Within LAK on r²SCAN geometries, an O atom (bonded to 2 In, 1 Ga and 1 Zn; 3.59 Å from the defect) at interstitial H (charge -1; as H on metal; nearest metals Zn at 1.7 Å, In at 1.9 Å, Ga at 2.9 Å, Zn at 3.4 Å and Zn at 3.5 Å) in In-Ga-Zn oxide (amorphous, 1:1:2 metal atomic ratio) (remark: such values missed their lab check; a learned potential made the glass; usually not the lowest form at this charge) is found to have a C_Q (e²qQ/h) of ¹⁷O of -4.03 MHz.